Simulation summary

Task: estimate the GW (G₀W₀@PBEsol) result for ScTaO4 (scandium tantalum oxide) (space group I-4m2).
Answer: calculated direct gap Eg,dir 4.530 eV

Task: estimate the mBJ result for ScGaSi2O7 (space group C2).
Answer: CBM effective mass 2.40 m_0

Task: estimate the r²SCAN result for LaLuSc2O6 (space group P4/mmm).
Answer: E_f -3.46 eV per atom

Q: What does PBEsol give for In6WO12 (indium tungsten oxide) (space group R-3) ((0001) biaxial strain, ε = -1.5%)?
A: The out-of-plane strain ε⊥ for the (0001) orientation is 1.403 %.

Q: What does r²SCAN give for the V-Rh-Cd compound VRhCd2 (space group Fm-3m) (remark: doubtful)?
A: The N(E) within ~0.2 eV of EF is 1.274 states/eV per atom and the Fermi-surface average of vF is 1.299 10⁵ m/s.

Q: What does SCAN give for the Nb-Pb-Sn compound Nb6PbSn (space group Pm-3) (remark: doubtful: it includes the strain energy of another functional's geometry)?
A: The E_f is -0.14 eV per atom.

Q: What does LDA give for cubic perovskite CaTiO3 (at 1.5 GPa)?
A: The lowest q = 0 optical phonon frequency ν_opt (minus sign if imaginary) is -144.3 1/cm.

Q: What does r²SCAN give for Rb3Fe2F9 (rubidium iron fluoride) (space group P6_3/mmc)?
A: The largest atomic spin magnetic moment is 4.240 μ_B.

Q: What does MEAM (force field) give for the Co-Cu compound CoCu (space group Cm)?
A: The B0 is 174 GPa.

Task: estimate the PBEsol result for the Mo-Ag compound MoAg (space group Cmmm) (under +1.5% shear between [010] and [100]).
Answer: lowest q = 0 optical phonon frequency ν_opt (minus sign if imaginary) 71.67 1/cm

Q: What does HSE06@PBE give for RbPb2O6I (space group Fm-3m)?
A: The calculated band-gap energy is 3.41 eV.

Task: estimate the MACE-MPA-0 (machine-learned potential) result for Ca2BiTaO6 (calcium bismuth tantalum oxide) (space group I4/m) (remark: without LO-TO splitting).
Answer: highest-frequency Γ mode without LO–TO splitting 778 1/cm

Task: estimate the PBEsol result for NaBS2 (space group P21/c) (+2.25% biaxial strain in the (001) plane, other dimensions held) (remark: doubtful).
Answer: CBM effective mass 1.02 m_0

Task: estimate the PBE result for Al3As2Sb (space group I-4m2).
Answer: cell volume per atom 25.6 Å³/atom

Q: What does PET-OMAD-S (machine-learned potential) give for Pb2TeS (space group P4/mmm) (under +5.4% shear between [110] and [001])?
A: The elastic strain energy is 2.801 meV per atom and the τ is 0.578 GPa.

Task: estimate the r2SCAN+rVV10 result for CuSn3O4 (copper tin oxide) (space group P4mm).
Answer: lattice parameter along the a axis 3.802 Å, cell length c 8.997 Å, theoretical density 6.174 g/cm3, mean NN distance 2.114 Å, shortest Cu–neighbor distance in the first coordination shell 1.935 Å and distance from Cu to its farthest first-shell neighbor 1.935 Å

Experimentally, NiSi2 (Fm-3m) has a density of 4.83 g/cm³ (cubic, 298 K) and a = 5.395 Å (fluorite).
Task: estimate the PBEsol result for NiSi2 (nickel silicide) (space group Fm-3m).
Answer: theoretical density 4.848 g/cm3, mean NN distance 2.338 Å, lattice parameter along the a axis 5.399 Å and avg. NN distance at the Ni site (8 neighbors) 2.338 Å

Task: estimate the PBEsol+U result for ScCu2InO4 (scandium copper indium oxide) (space group C2/m) ((010) biaxial strain, ε = +3%) (remark: doubtful).
Answer: hole effective mass mh* harmonically averaged over directions 3.459 m_0

Q: What does PBEsol give for Zr3Mo2N5 (space group R-3m) (-0.5% biaxial strain in the (0001) plane)?
A: The calculated band-gap energy is 0.00 eV.

Task: estimate the PET-OMAD-S+D3(BJ) (machine-learned potential) result for MgZnO2 (magnesium zinc oxide) (space group P3m1) (uniaxial [0001] strain of -1%).
Answer: cell volume per atom 11.6 Å³/atom

Q: What does PBEsol give for K2Be2AsSb (space group P-6m2)?
A: The cell volume per atom is 24.8 Å³/atom.

Task: estimate the SevenNet-l3i5 (machine-learned potential) result for TaV2MoCN3 (space group P3m1).
Answer: single-crystal elastic constant C44 100.2 GPa

Q: What does LDA give for WMoS2Te2 (space group P-6m2) (remark: doubtful)?
A: The single-crystal elastic constant C44 is 24.94 GPa and the VRH Poisson's ratio is 0.288.

Task: estimate the TPSS result for the Ti-Nb-Co compound TiNbCo4 (space group F-43m).
Answer: N(E) within ~0.2 eV of EF 1.427 states/eV per atom, spin polarization near the Fermi level -3.77 % and largest atomic spin magnetic moment 0.256 μ_B